Simulation summary

Task: estimate the GGA-PBEsol result for Al₃Ni₃TaTi (R3m).
Answer: density 7.497 g/cm³, mean distance to the nearest neighbour 2.473 Å, lattice constant a 4.171 Å, lattice constant c 21.43 Å and mean distance from the Ta site to its 14 nearest neighbours 2.798 Å